First-principles data

Q: What does LDA give for ordered MgGe0.5Si0.5N2 in Pc (uniaxial strain ε = +2% along [100])?
A: The conduction-band effective mass is 0.31 m0.

Q: What does r2SCAN give for AgTlSe2 in I-4m2?
A: The formation energy is -0.03 eV per atom.

Task: estimate the PET-OMat-S (machine-learned potential) result for YRu3SnSi in P-6m2 (+2.4% biaxial strain in the (0001) plane).
Answer: average volume per atom 18.6 Å^3/atom

Task: estimate the PBE result for GaAl3N4 in Pmm2.
Answer: a-axis lattice constant 3.318 angstrom, unit-cell edge length b 4.341 angstrom, c 5.748 angstrom, density 4.145 g/cm3 and ⟨dNN⟩ 1.905 angstrom

Task: estimate the PBEsol result for RbMg4ScAs4 in P2/m (+3% (001) biaxial strain, out-of-plane dimension fixed).
Answer: ⟨dNN⟩ 2.725 angstrom, minimum distance from Rb to its nearest neighbors 3.193 angstrom and longest center-to-vertex distance in the Rb coordination polyhedron 3.775 angstrom

Q: What does WC give for Sr2RuO2S2 in I4/mmm (+0.75% biaxial strain in the (110) plane)?
A: The electronic density of states near the Fermi level (within about 0.2 eV) is 0.503 states/eV per atom, the electron spin polarization in an energy window around EF is -37.44 % and the maximum site-projected spin moment is 1.206 Bohr magnetons.

Q: What does vdW-DF-cx give for NiGe2 in Cmce (-2% biaxial strain in the (001) plane)?
A: The electronic density of states near the Fermi level (within about 0.4 eV) is 0.362 states/eV per atom and the average in-plane stress (σxx + σyy)/2 (tensile > 0) is -4.760 GPa.

Task: estimate the PBE result for GeSiO4 in P63 (at 9 GPa).
Answer: relative change in volume ΔV/V0 -14.28 %